| Crystal | System | Functional | Remark | Result |
|---|---|---|---|---|
| regular Si-N bond near the interface of nitrided SiO2 on 4H-SiC(11-20) | 0.8 Å into the 4H-SiC from interface 1, total charge 0, reaction: among the atoms of Si-N + H2O, a step that breaks Si-O and O-H and forms Si-O, Si-O and N-H | r2SCAN+rVV10 | one path at one site in one model; a more direct path may be much lower; not checked against measurements | forward activation energy 1.87 eV; reverse reaction barrier 1.28 eV |
| a Si dangling bond (backed by two O and one Si) near the interface of SiO2 on Si(111) | 1.4 Å into the amorphous SiO2 from interface 1, total charge 0, reaction: Si• + NH3 → Si-NH2 + H | DFT-HSE06 | one path at one site in one model; the released atom ends up bonded, not free; an end point may not be fully relaxed; more than one step, with one saddle converged; not checked against measurements | forward activation energy 0.12 eV |